DFT results

With HSE06 + Boltzmann transport with a constant mean free path, we obtain for Cu4Ge2Hf3 (P-62m) (at the r2SCAN equilibrium geometry) (remark: the same calculation in r2SCAN missed its lab check) an apparent carrier density from the size of the mean Hall coefficient at 295 K of 1.28 ×10²² cm⁻³ and a Hall mobility at 295 K per nm of mean free path of 1.68 cm²/(V s). Calculations on O_N in the TiN(111)–m-HfO2(001)–TiN(111) capacitor stack (0.8 Å from the electrode surface plane at interface 1, coordinated by 6 Ti, 6.3×10¹³ cm⁻²) with r²SCAN (remark: one site in one model; the defect moves or rebonds away from this site; only its sign was checked against measurements) yield a shift of the electron barrier (positive if the effective work function rises) of 0.08 eV. Calculations on a surface Si atom (bonded to 3 N, and to Br of the adsorbate; 1.3 Å below the adsorbate-free surface's top heavy atom) beside reacted HfBr4 (split into Br3Hf (on N) and Br (on Si)) on a-Si3N4 with 4.3 NH2/nm² and 4.3 NH/nm² (at a coverage of 0.86/nm²) with PBEsol ΔSCF on r²SCAN+rVV10 geometries (remark: its lab check passed, but had no case like this; one small patch, and a learned potential made the glass; the surface is metastable, as it has a lower form; other products may be lower) yield a core-level Si 2p3/2 binding energy (from the vacuum level of the adsorbate-free surface, calibrated to one measured line) of 105.66 eV and a core-level Si 2p3/2 binding-energy shift (relative to the substrate's own line) of 0.56 eV. With r²SCAN ΔSCF on r²SCAN+rVV10 geometries, we obtain for an O atom (in Cl3MoO; bonded to Mo, and to Al of the surface) of reacted MoOCl4 (split into Cl3MoO (on Al and Ni) and Cl (on Al and Ni)) on clean NiAl(110) slab (at a coverage of 1.08/nm²) (remark: its lab check passed, but had no case like this; other products may be lower) a core-level O 1s binding energy (from the Fermi level, calibrated to one measured line) of 530.16 eV. Calculations on the reaction Ru(tmm)(CO)3 → Ru(tmm)(CO)2* + CO (Ru(tmm)(CO)3 = tricarbonyl(trimethylenemethane)ruthenium) at a full inhibitor layer of butyl(dimethylamino)dimethylsilane (bound by SiMe2(nBu)(NMe2) + H* → SiC6H15* + C2H7N; 0.7 per nm²) on methylated amorphous SiO2 (a model of SiOCH), with 2.8 Si-CH3 and 1.4 OH per nm² (1.45 nm² cell, gas at 10 Pa) with transition-state theory on rev-vdW-DF2//r²SCAN+rVV10 (remark: not checked against measurements; from a constrained structure, not a true saddle; one patch of a glass that a learned potential made; the slab may have a lower form; with estimated vibrations) yield a log10 of the net rate per site in s⁻¹, ignoring competing reactions (150 °C) of -19.1, a log10 of the net rate per site in s⁻¹, ignoring competing reactions (250 °C) of -15.5 and a log10 of the net rate per site in s⁻¹, ignoring competing reactions (350 °C) of -13.0. Calculations on an O atom (bonded to 3 In and 1 Zn; 3.95 Å from the defect) at an O vacancy holding two H (charge +2; as one H on metal and a hydroxyl; the missing O was bonded to 2 In, 1 Ga and 1 Zn; nearest metals Ga at 1.9 Å, Zn at 2.4 Å, In at 2.7 Å, In at 3.0 Å and In at 3.7 Å) in amorphous In-Ga-Zn-O (In:Ga:Zn = 3:2:1) with r²SCAN (remark: not checked against measurements; a learned potential made the glass; without the cell's charged background, about 0.2 eV higher per unit of positive charge; with the core hole its sign may differ) yield an initial-state O 1s binding-energy shift (relative to its element's mean in the defect-free film) of -0.18 eV and an initial-state O 1s binding-energy shift (relative to the same atom without the defect) of 0.04 eV. Calculations on a Zn atom (neighbours O at 1.95, 1.97, 1.98, 2.16 and 2.34 Å; nearest metal Ga at 2.88 Å; 4.8 Å from the defect) at an O vacancy (charge +1; the missing O was bonded to 1 In, 1 Ga and 1 Zn; nearest metals Ga at 2.1 Å, In at 2.1 Å, Zn at 2.5 Å, Zn at 3.2 Å and Ga at 3.4 Å) in amorphous In-Ga-Zn oxide (In:Ga:Zn = 1:3:6) with r²SCAN (remark: a learned potential made the glass; this form is never the stable one in HSE06) yield a net s spin on the atom (in its PAW sphere) of 0.004 electrons, a net p spin on the atom (in its PAW sphere) of 0.002 electrons and a net d spin on the atom (in its PAW sphere) of 0.000 electrons. Calculations on aqueous-phase Si–N bond breaking by HF in silicon nitride modeled by the Si(NHSiH3)3-NH2 cluster (3 additional explicit water molecules, 1 M etchant, associative mechanism) with ωB97M-V/C-PCM//B3LYP-D4 (remark: this method missed its lab check; the change with temperature is unreliable; ωB97M-V's Si-N barriers are far below those from measured etch rates) yield a log10 of the Eyring rate per bond in s⁻¹ (80 °C, 1 mol/L of etchant) of 7.7. With ωB97M-V//ωB97X-D3(BJ), we obtain for the gas-phase abstraction Ni(dmap)2 + OH → Ni(CH3N(CH3)CH2CH(CH2)O)(dmap) + H2O (dmap: 1-dimethylamino-2-propoxide) a Eckart tunneling factor at the highest transition state (100 °C) of 1, a Eckart tunneling factor at the highest transition state (200 °C) of 1, a Eckart tunneling factor at the highest transition state (300 °C) of 1 and a Eckart tunneling factor at the highest transition state (400 °C) of 1. With r²SCAN+rVV10, we obtain for the removal of one surface atom as H2O(g) on initially bare α-Al2O3(0001), after adsorbing 10.2 HF per nm² (1.37 nm² cell) (remark: not checked against measurements; a rebuilt layer, which a real surface needn't reach; an upper bound) a removal energy (at the easiest site found, with any ligands taken from the surface) of 1.25 eV. With r²SCAN, we obtain for the fcc Cu(111) / 4 atomic planes of bcc W(110) / fcc Cu(111) junction (listed from the bottom up, matched at 9:7:9 surface cells, strained by up to 1.7%, each crystal's close-packed rows turned from the last one's by 7° then 7°, the two leads twinned) (remark: an idealized interface) a net Bader charge per area of the lower Cu of -2.2 e/nm², a net Bader charge per area of the W of 4.3 e/nm² and a net Bader charge per area of the upper Cu of -2.2 e/nm². Calculations on the aqueous-phase hydrolysis of the Hf-O linkage by H3O⁺ in the Hf(OH)3-OHf(OH)3 cluster representing HfO2 (1 further explicit water, etchant at 1 mol/L, hydrolysis) with LC-ωPBE-D3(BJ)/SMD//B3LYP-D4 (remark: this method missed its lab check; the metal has fewer neighbors than in many solids, so may react far more easily than its film; the metal may hold too few waters; with so few waters the separated reactants lie too high, so the etchant seems too reactive; ωB97M-V's barriers on metals are below measured ones; forms with a further bridge, which can be much lower, were left out) yield a Gibbs energy barrier at 25 °C (largest rise from the reactants or any minimum reached first) of 57.1 kJ/mol and a log10 of the Eyring rate per bond in s⁻¹ (25 °C, 1 mol/L of etchant) of 2.8. Calculations on wurtzite GaN co-doped with Be on 4.17% of cation sites and O on 4.17% of anion sites (zero external stress, random alloy modelled by one Ga46Be2N46O2 SQS) with r²SCAN+rVV10 yield a mean Born effective charge of Ga (perpendicular to c) of 2.63 e, a mean Born effective charge of Ga (along c) of 2.76 e, a mean Born effective charge of Be (perpendicular to c) of 1.82 e, a mean Born effective charge of Be (along c) of 2.03 e, a mean Born effective charge of N (perpendicular to c) of -2.60 e and a mean Born effective charge of N (along c) of -2.73 e. With r²SCAN+rVV10, we obtain for an unsupported 8-cation-layer (111) slab cleaved from ferroelectric o-ZrO2 (Pca21) (polar axis: c, adsorbates: none) (remark: not checked against measurements) a mean bond length of O bound to 2 cations (at the polarization's positive face) of 2.01 Å, a mean Bader charge of O bound to 2 cations (at the polarization's positive face) of -1.27 e, a mean bond length of O bound to 3 cations (at the polarization's positive face) of 2.18 Å, a mean Bader charge of O bound to 3 cations (at the polarization's positive face) of -1.34 e, a mean bond length of O bound to 4 cations (at the polarization's positive face) of 2.23 Å and a mean Bader charge of O bound to 4 cations (at the polarization's positive face) of -1.37 e. With ωB97X-D3(BJ), we obtain for gaseous OsH (name: osmium monohydride) a Os-H distance of 1.587 Å. With HSE06, we obtain for a Si vacancy near the interface of SiO2 on 4H-SiC(11-20) (5.3 Å into the 4H-SiC from interface 2, at a site bonded to 4 C) (remark: one site in one model) a net spin moment (charge state -4) of 0.00 μB and a shortest distance across the vacancy, C-C (charge state -4) of 3.31 Å. Calculations on Au2Bi (Fd-3m) (r2SCAN structure) with r²SCAN + spin-orbit coupling yield a product ρλ of resistivity and mean free path (constant mean free path) of 23.4 ×10⁻¹⁶ Ω m². Calculations on a C atom (bonded to 3 H and S) of gaseous methanethiol (MeSH) (isolated molecule) with PBEsol ΔSCF on r²SCAN+rVV10 geometries yield a core-level C 1s binding energy (from the vacuum level, calibrated to one measured line) of 291.61 eV and a core-level C 1s binding-energy shift (relative to C bonded to 4 H in gaseous CH4) of 0.77 eV. Calculations on an H atom (neighbours Ga at 1.55 Å (which has 3 O); nearest O at 2.71 and 2.74 Å) at interstitial H (charge -1; as H on metal; nearest metals Ga at 1.6 Å, Zn at 3.0 Å, In at 3.0 Å, Zn at 3.1 Å and Ga at 3.2 Å) in amorphous InGaZnO4 generated with a cooling rate of 270 K/ps with HSE06 on r²SCAN geometries (remark: such values missed their lab check, which had only other elements; a learned potential made the glass; usually not the lowest form at this charge; includes a lasting rearrangement of the glass) yield a quadrupole coupling C_Q of ²H of 0.080 MHz and a field-gradient asymmetry η of 0.04. Calculations on the reaction H2* → 2 H* on Mo(110) precovered with 1.7 (Cp) per nm² (1.75 nm² cell) with harmonic transition-state theory on r²SCAN+rVV10//rev-vdW-DF2 (remark: the same calculation in rev-vdW-DF2 missed its lab check on clean surfaces' barriers) yield a log10 of the forward rate constant in s⁻¹ (200 °C) of 12.8, a log10 of the forward rate constant in s⁻¹ (300 °C) of 12.9, a log10 of the forward rate constant in s⁻¹ (400 °C) of 12.9, a log10 of the backward rate constant in s⁻¹ (300 °C, per site at unit coverages) of 4.0 and a log10 of the reaction probability per collision from the gas (300 °C, if the layer doesn't block it) of 0.0. Calculations on the gas-phase DEA reaction ZrCl4(AsH3) + e⁻ → ZrCl3(AsH3) + Cl⁻ with r²SCAN-D4//ωB97X-D3(BJ) (remark: not checked against measurements) yield a thermochemical threshold energy at 0 K of 1.20 eV. Calculations on a neutral Pb atom on Si's site in clean Si(001)-2×1 (2.36 nm² cell) with RPBE//r²SCAN+rVV10 (remark: r2SCAN+rVV10 missed its lab check) yield a segregation energy from the ninth atomic layer to the sixth atomic layer (negative if favourable) of -0.04 eV. Calculations on the complex formed by an oxygen monovacancy and a hydrogen interstitial defect (V_O–H_i) in zircon-type HfO4Si (charge 0, spin 1/2, about Cs symmetry, nucleus: Si with 1 H at 1.47 Å and 3 O at 1.62 Å, 3.18 Å from the atom with the most spin) with PBEsol on HSE06 geometries (remark: this charge is never the stable one) yield a net spin on the atom (in its Voronoi cell) of 0.060 electrons. Calculations on the reaction Rh(cyclo[CCHCHCHCH])* → Rh* + cyclo[CCHCHCHCH]* on Rh(111) with optB88-vdW//rev-vdW-DF2 (remark: this method puts whole depositions too far uphill) yield a reaction energy (each species adsorbed separately) of 0.81 eV. With HISS + transition-state theory with r²SCAN prefactors, we obtain for missing oxygen atom in amorphous In-Ga-Zn oxide with In, Ga and Zn in the atomic ratio 1:2:1 (171-atom supercell, sample 4) (remark: a learned potential made the glass; not checked against measurements; corrected for the glass's own relaxation) a log10 of the defect's diffusivity in cm²/s (at 100 °C, Fermi level at the conduction band minimum, with trapping at charge 0) of -27.7, a log10 of the defect's diffusivity in cm²/s (at 200 °C, Fermi level at the conduction band minimum, with trapping at charge 0) of -22.2, a log10 of the defect's diffusivity in cm²/s (at 300 °C, Fermi level at the conduction band minimum, with trapping at charge 0) of -18.6 and a log10 of the defect's diffusivity in cm²/s (at 400 °C, Fermi level at the conduction band minimum, with trapping at charge 0) of -16.1. Calculations on the initial uptake of pentakis(dimethylamido)tantalum after the inhibitor bis(dimethylamino)dimethylsilane (100 Pa; a layer with a one-molecule gap in each cell wherever it stays, which leaves SiOCH with none) on bare Cu(111) versus methylated amorphous SiO2 (a model of SiOCH), with 2.8 Si-CH3 and 1.4 OH per nm² (precursor pressure at the surface 10 Pa) with transition-state theory on rev-vdW-DF2//r²SCAN+rVV10 (no better than guessing on published processes) (remark: this method missed its lab check on sticking probabilities; first steps on ideal surfaces, not a film's selectivity; one patch of a glass that a learned potential made; the slab may have a lower form; this approach missed its lab check on selectivity; uptake on Cu(111) may be too high) yield a log10 of the uptake rate on Cu(111) over that on SiOCH (150 °C) of -0.9, a log10 of the uptake rate on Cu(111) over that on SiOCH (250 °C) of -1.8 and a log10 of the uptake rate on Cu(111) over that on SiOCH (350 °C) of -2.2. With r²SCAN-D4//PBE0-D3(BJ), we obtain for the gas-phase reaction Al(C2H5)2I → Al(C2H5)(CH2)I + CH3 (remark: not checked against measurements) a reaction enthalpy at 298 K of 312.7 kJ/mol. With PBEsol ΔSCF on HSE06 geometries, we obtain for an O atom (bonded to 2 Si at 1.62 to 1.64 Å with an angle of 132°; 3.4 Å from the defect's centre; 1.6 Å into the Si from the interface) at a Si dangling bond (backed by three Si, a model of the Pb1 centre) (charge 0; spin moment 1 μB; 1.1 Å into the Si from the interface) in a stack of Si(001) with an overlayer of SiO2 (model 3) (remark: atoms' shifts narrowly missed their lab check; one small model of the interface) an initial-state part of the O 1s shift (relative to the same atom without the defect) of 0.01 eV and a final-state (screening) part of the O 1s shift (relative to the same atom without the defect) of -0.08 eV. Calculations on the gas-phase dissociation F2 → F + F (parent molecule: fluorine) with B2GP-PLYP-D3(BJ)//ωB97X-D3(BJ) (remark: not checked against measurements) yield a bond dissociation energy at 0 K of 1.33 eV. With rev-vdW-DF2, we obtain for Ir(100) with one Ir atom 3.8 Å below the surface replaced by Ga (remark: this method missed its lab check on pure metals; the real surface reconstructs, unlike this one) a substitution energy (Ga taken from gaseous GaH3 minus 3/2 H2, Ir returned to solid Ir) of -1.67 eV. With rev-vdW-DF2, we obtain for N_1 on clean ZrN(100) (remark: the same calculation in r2SCAN+rVV10 missed its lab check on barriers; the program warned about an electronic state) a hopping diffusion barrier in the easiest direction of 0.460 eV. With HSE06 on r²SCAN geometries, we obtain for an O atom (bonded to 1 In and 2 Zn; 3.18 Å from the defect) at interstitial H (charge +1; as a hydroxyl; nearest metals Zn at 2.5 Å, In at 2.6 Å, In at 2.7 Å, In at 3.1 Å and Ga at 3.2 Å) in amorphous In-Ga-Zn-O (In:Ga:Zn = 5:1:6) (remark: such values missed their lab check; a learned potential made the glass) a quadrupole coupling C_Q of ¹⁷O of 4.46 MHz.